First-principles data

A Ga atom (with a share of the trapped electrons; neighbours O at 1.91, 1.91 and 1.94 Å; nearest metal Ga at 2.49 Å; 2.48 Å from the defect) at an O vacancy holding one H (charge -1; as H on metal; the missing O was bonded to 3 Ga; nearest metals Ga at 1.6 Å, Ga at 1.8 Å, Ga at 2.5 Å, Ga at 3.4 Å and Ga at 3.6 Å) in amorphous indium gallium oxide with an atomic In:Ga ratio of 1:5 was studied in r2SCAN meta-GGA (remark: not checked against measurements; a learned potential made the glass; metals trap two of the electrons, and in HSE06 such forms are almost never as stable as charge +1; without the cell's charged background, about 0.2 eV higher per unit of positive charge; with the core hole its sign may differ), where its Ga 1s XPS binding energy shift (initial-state approximation) referenced to the mean of all Ga sites in the defect-free film equals -0.21 eV and its initial-state contribution to the Ga 1s binding energy shift, referenced to the same atom with no defect present equals -0.24 eV.

Within r2SCAN meta-GGA, a Ga atom (bonded to 5 O; to 4 O without the defect; 3.95 Å from the defect) at an O vacancy (charge +2; the missing O was bonded to 2 Ga and 2 Zn; nearest metals Ga at 2.1 Å, Ga at 2.3 Å, Zn at 2.4 Å, Zn at 2.7 Å and Ga at 3.6 Å) in amorphous gallium zinc oxide with an atomic Ga:Zn ratio of 2:1 (remark: not checked against measurements; a learned potential made the glass; without the cell's charged background, about 0.2 eV higher per unit of positive charge; with the core hole its sign may differ) is found to have a Ga 1s XPS binding energy shift (initial-state approximation) referenced to the mean of all Ga sites in the defect-free film of 0.37 eV and an initial-state contribution to the Ga 1s binding energy shift, referenced to the same atom with no defect present of -0.20 eV.

Within r2SCAN meta-GGA, a Ga atom (bonded to 4 O; 2.46 Å from the defect) at interstitial H (charge -1; as a hydroxyl; nearest metals Ga at 2.5 Å, Ga at 2.8 Å, Ga at 2.8 Å, Ga at 2.8 Å and Zn at 3.2 Å) in amorphous Ga-Zn oxide (Ga:Zn = 5:1) (remark: not checked against measurements; a learned potential made the glass; metals trap two of the electrons; without the cell's charged background, about 0.2 eV higher per unit of positive charge; with the core hole its sign may differ) is found to have a Ga 1s XPS binding energy shift (initial-state approximation) referenced to the mean of all Ga sites in the defect-free film of 0.03 eV and an initial-state contribution to the Ga 1s binding energy shift, referenced to the same atom with no defect present of -0.07 eV.

A Ga atom (bonded to 4 O; 3.14 Å from the defect) at interstitial H (charge -1; as H on metal; nearest metals Ga at 1.6 Å, Ga at 1.8 Å, Ga at 2.9 Å, Ga at 3.1 Å and In at 3.2 Å) in amorphous indium gallium oxide with an atomic In:Ga ratio of 1:2 was studied in r2SCAN meta-GGA (remark: not checked against measurements; a learned potential made the glass; usually not the lowest form at this charge; includes a lasting rearrangement of the glass; without the cell's charged background, about 0.2 eV higher per unit of positive charge; with the core hole its sign may differ), where its Ga 1s XPS binding energy shift (initial-state approximation) referenced to the mean of all Ga sites in the defect-free film equals -0.18 eV and its initial-state contribution to the Ga 1s binding energy shift, referenced to the same atom with no defect present equals -0.02 eV.